DFT results

| Crystal | Space group | Case | Method | Substitutional energy [eV] |
|---|---|---|---|---|
| ordered W0.1Mo0.9 | P4/mmm | Ta dopant on a W site, 1 out of 4 | HSE06 | -0.66 |